When a F substitutional on O (F_O) in baddeleyite-type HfO2 (charge-state-specific ground-state geometry) is calculated with HSEsol (remark: not checked against measurements), the transition level ε(0/1+) measured from the VBM is 5.53 eV, the d(ET − EV)/dp, +1/0 level is 23 meV/GPa and the d(EC − ET)/dp, +1/0 level is -12 meV/GPa.